CaO2 (I4/mmm): theory against experiment

Lattice constant a. Calculations give 3.268 Å with DFT (r2SCAN), 3.255 Å with DFT (PBEsol) and 3.279 Å with hybrid DFT (HSE06). In the lab it is 3.55 Å (C11).

Formation energy. Calculations give -2.151 eV/atom with r2SCAN+rVV10, -1.862 eV/atom with DFT (PBE), -2.056 eV/atom with MACE-MPA-0 (machine-learned potential), -2.069 eV/atom with r2SCANh, -1.968 eV/atom with DFT (PBEsol), -2.053 eV/atom with r2SCAN0, -2.02 eV/atom with OFR2, -2.081 eV/atom with DFT (r2SCAN), -2.122 eV/atom with RPA@r2SCAN, -2.188 eV/atom with DFT (LDA), -1.892 eV/atom with hybrid DFT (HSE06) and -1.945 eV/atom with PBE+D4. Experiment gives -652.7 kJ/mol, or -2.255 eV/atom (formation enthalpy, C11, 298.15 K) and -157.5 kcal/mol, or -2.277 eV/atom (formation enthalpy, CaC2 type, 298 K).

Lattice constant c. Calculations give 6.718 Å with DFT (r2SCAN), 6.848 Å with hybrid DFT (HSE06) and 6.744 Å with DFT (PBEsol). In the lab it is 5.91 Å (C11) and 5.92 Å (C11).

Density. Calculations give 3.33 g/cm³ with DFT (r2SCAN), 3.39 g/cm³ with r2SCAN+rVV10, 3.26 g/cm³ with hybrid DFT (HSE06), 3.39 g/cm³ with r2SCAN0, 3.35 g/cm³ with r2SCANh and 3.349 g/cm³ with DFT (PBEsol). Experiment gives 3.23 g/cm³.